Computed values

Crystal & System & Method & Remark & Valence band maximum of the slab's upper half relative to vacuum [eV] & Local LUMO energy in the slab's upper half (vacuum level as zero) [eV] \\
\hline
β-Si3N4(0001) (6.0 OH/nm², 6.0 NH/nm²) after Cl substitution of 0.7 OH/nm² & lateral cell area of 1.50 nm² & HSE06//r2SCAN+rVV10 & the starting surface has a lower form & -7.38 & -1.23 \\
(0001) surface of AlN with three quarters of the topmost aluminum atoms capped by NH2 and the remainder by NH3 & lateral cell area of 1.00 nm² & HSE06//r2SCAN+rVV10 & the polar slab has an unscreened field & -5.81 & -0.76 \\